Task: estimate the r2SCAN meta-GGA result for NiIrCu6 in P4/mmm, no. 123.
Answer: mean atomic volume 11.8 Å³ per atom

Q: What does DFT (PBEsol) give for AuPbBi in P3m1 (-1% biaxial strain in the (0001) plane)?
A: The mean atomic volume is 27.9 Å³ per atom.